Q: What does binary-encounter-Bethe (BEB) theory on G0W0 levels//ωB97X-D3(BJ) give for gaseous SiHBr3 (name: tribromosilane) (remark: not checked against measurements)?
A: The total EI cross section (100 eV) is 14.7 Å², the total EI cross section (200 eV) is 10.9 Å², the total EI cross section (500 eV) is 6.04 Å² and the total EI cross section (1000 eV) is 3.57 Å².

Q: What does binary-encounter-Bethe (BEB) theory on G0W0 levels//ωB97X-D3(BJ) give for gaseous ZnCl(OiPr) (name: chloro(isopropoxo)zinc) (remark: not checked against measurements)?
A: The total EI cross section (100 eV) is 16.0 Å², the total EI cross section (200 eV) is 13.3 Å², the total EI cross section (500 eV) is 8.25 Å² and the total EI cross section (1000 eV) is 5.16 Å².

Task: estimate the binary-encounter-Bethe (BEB) theory on G0W0 levels//ωB97X-D3(BJ) result for gaseous GeCl4(NHMe2) (name: tetrachloro(dimethylamine)germanium) (remark: not checked against measurements).
Answer: total EI cross section (100 eV) 24.4 Å², total EI cross section (200 eV) 18.9 Å², total EI cross section (500 eV) 10.8 Å² and total EI cross section (1000 eV) 6.48 Å²

Q: What does binary-encounter-Bethe (BEB) theory on G0W0 levels//ωB97X-D3(BJ) give for gaseous GaCl3(NHMe2) (name: trichloro(dimethylamine)gallium) (remark: not checked against measurements)?
A: The total EI cross section (100 eV) is 20.3 Å², the total EI cross section (200 eV) is 16.2 Å², the total EI cross section (500 eV) is 9.71 Å² and the total EI cross section (1000 eV) is 5.97 Å².

Task: estimate the binary-encounter-Bethe (BEB) theory on G0W0 levels//ωB97X-D3(BJ) result for gaseous PdOF (name: fluorooxopalladium) (remark: not checked against measurements).
Answer: total EI cross section (100 eV) 8.10 Å², total EI cross section (200 eV) 7.16 Å², total EI cross section (500 eV) 4.62 Å² and total EI cross section (1000 eV) 2.91 Å²

Task: estimate the binary-encounter-Bethe (BEB) theory on G0W0 levels//ωB97X-D3(BJ) result for gaseous TiO(OH)2 (name: dihydroxooxotitanium) (remark: not checked against measurements).
Answer: total EI cross section (100 eV) 9.35 Å², total EI cross section (200 eV) 8.03 Å², total EI cross section (500 eV) 5.04 Å² and total EI cross section (1000 eV) 3.14 Å²

Q: What does binary-encounter-Bethe (BEB) theory on G0W0 levels//ωB97X-D3(BJ) give for gaseous Zr(OH)4 (name: tetrahydroxozirconium) (remark: not checked against measurements)?
A: The total EI cross section (100 eV) is 13.0 Å², the total EI cross section (200 eV) is 11.0 Å², the total EI cross section (500 eV) is 6.79 Å² and the total EI cross section (1000 eV) is 4.20 Å².